DFT results

Ca3 N2 (Pnma) / DD-RSH-CAM / calculated band gap: 2.4 eV; vs experiment: Ca3 N2 (α, anti-bixbyite, Ia-3): band gap = 1.55 eV
O18 Pb5 Sn1 Ti6 (P4mm) / DFT-HSE06 / calculated band gap: 2.1 eV